- hydroxylated (101) face of α-cristobalite SiO2 with 4.9 OH nm⁻² present as single silanols, band of the antisymmetric Si-O stretch of O bonded to two Si and Y (one mode per cell) at the reacting site before the step Y-O-H* + HfCl4 → Y-O-HfCl3* + HCl (earlier: YCp3 binds at O-H and loses Cp as CpH, then H2O replaces the grafted group's Cp with OH, releasing CpH (twice)), 1.6 nm² surface cell: rev-vdW-DF2 (remark: one OH had gained or lost an atom beforehand, which the equation doesn't show) mean length of the stretching bonds 1.651 Å